PBEsol predicts that Pd8P (P-62m) has a formation energy of -0.14 eV/atom.